{"formula": "GaCdGd", "sg": "P63/mmc", "xc": "SevenNet-l3i5 (machine-learned potential)", "min. optical phonon freq. at Γ (imag. as negative) [cm^-1]": -75.01}
{"formula": "AuCu2Ba4", "sg": "P-1", "case": "P-1 order", "xc": "optB88-vdW", "remark": "doubtful: it includes the strain energy of another functional's geometry", "ΔE relative to the C2/m configuration [meV atom⁻¹]": -5.626}
{"formula": "LaMnPtGe2", "sg": "I-4m2", "case": "-3% biaxial strain in the (001) plane", "xc": "mBEEF", "magnetization M [μB/atom]": 0.00}
{"formula": "SnTiMg4O8", "sg": "P-1", "case": "-1% biaxial strain in the (001) plane", "xc": "DFT (PBEsol)", "elastic strain energy [meV atom⁻¹]": 2.174, "average in-plane stress (tensile positive) [GPa]": -2.632}
{"formula": "Mn2B2Ge", "sg": "Cmmm", "xc": "r2SCAN meta-GGA", "magnetization M [μB/atom]": 0.54}
{"formula": "Pt2NbLi", "sg": "P4/mmm", "xc": "TPSS", "calculated energy band gap [eV]": 0.00}
{"formula": "Al2CuIr", "sg": "Cmme", "case": "-2.4% uniaxial strain along [010], other dimensions held", "xc": "HSEsol", "DOS near E_F (about ±0.2 eV) [states/eV per atom]": 0.053, "elastic strain energy [meV atom⁻¹]": 9.301, "uniaxial stress (tension positive) [GPa]": -9.696}
{"formula": "GaCu2Co2Sb", "sg": "P-6m2", "xc": "DFT (PBEsol)", "DOS near E_F (about ±0.2 eV) [states/eV per atom]": 0.747}
{"formula": "Ga3Co4Fe", "sg": "R-3m", "case": "-2% biaxial strain in the (0001) plane", "xc": "DFT (PBEsol)", "magnetization M [μB/atom]": 0.64}
{"formula": "KIBr2", "sg": "R-3m", "xc": "r2SCAN meta-GGA", "calculated lowest direct bandgap [eV]": 2.242}
{"formula": "V2SnS5Te", "sg": "P3m1", "case": "+1% biaxial strain in the (0001) plane", "xc": "rev-vdW-DF2", "DOS near E_F (about ±0.2 eV) [states/eV per atom]": 0.533, "spin polarization ratio near the Fermi energy [%]": -48.84, "max. atomic spin moment m_s [Bohr magnetons]": 0.712, "elastic strain energy [meV atom⁻¹]": 2.061, "average in-plane stress (tensile positive) [GPa]": 1.640}
{"formula": "Ni9Co2Fe", "sg": "P4/mmm", "xc": "HSEsol", "magnetization M [μB/atom]": 1.20}
{"formula": "AgCd2AlS4", "sg": "I-42m", "xc": "DFT (PBEsol)", "compression modulus [GPa]": 67}
{"formula": "AlPt2Mg", "sg": "P4/mmm", "xc": "r2SCAN meta-GGA", "DOS near E_F (about ±0.2 eV) [states/eV per atom]": 0.267, "mean magnitude of the group velocity on the Fermi surface [10⁵ m/s]": 7.742, "Voigt–Reuss–Hill shear modulus [GPa]": 70.00, "E_Hill [GPa]": 183.5, "elastic stiffness coefficient c11 [GPa]": 255.9, "elastic stiffness coefficient c12 [GPa]": 101.5}
{"formula": "C6H4S4", "sg": "P-1", "xc": "SCAN", "remark": "doubtful", "hole effective mass m_h* harmonically averaged over directions [m₀]": 3.088}
{"formula": "Ga4InP2As3", "sg": "Imm2", "case": "-3% uniaxial strain along [010], other dimensions held", "xc": "DFT (PBEsol)", "calculated lowest direct bandgap [eV]": 0.738}
{"formula": "SnZnAgNaS4", "sg": "I-4", "case": "+3% biaxial strain in the (100) plane", "xc": "TASK", "calculated energy band gap [eV]": 2.06}
{"formula": "Fe3MnLa2As4", "sg": "P-4m2", "xc": "SevenNet-0 (machine-learned potential)", "remark": "not the ground state", "average volume per atom [Å^3/atom]": 17.5}
{"formula": "ZnHgMg2S4", "sg": "Cm", "xc": "r2SCAN meta-GGA", "hole effective mass m_h* harmonically averaged over directions [m₀]": 0.444}
{"formula": "Al4SnGeTe2", "sg": "I-4", "case": "-2.4% uniaxial strain along [110]", "xc": "r2SCAN meta-GGA", "elastic strain energy [meV atom⁻¹]": 4.313, "uniaxial stress (tension positive) [GPa]": -2.025}
{"formula": "Pt7Rh", "sg": "Fm-3m", "xc": "r2SCAN meta-GGA", "DOS near E_F (about ±0.2 eV) [states/eV per atom]": 1.903}
{"formula": "Al3GaInSb5", "sg": "R3m", "case": "-1.5% biaxial strain in the (0001) plane", "xc": "PET-OMat-S (machine-learned potential)", "elastic strain energy [meV atom⁻¹]": 4.378, "average in-plane stress (tensile positive) [GPa]": -1.538}
{"formula": "Ga4CaO7", "sg": "C2/c", "case": "+1% uniaxial strain along [010]", "xc": "DFT (PBEsol)", "elastic strain energy [meV atom⁻¹]": 0.452, "uniaxial stress (tension positive) [GPa]": 1.202}
{"formula": "Sn4PtNiFe2Nb4", "sg": "I-4", "xc": "AM05", "formation energy per atom [eV/atom]": -0.35}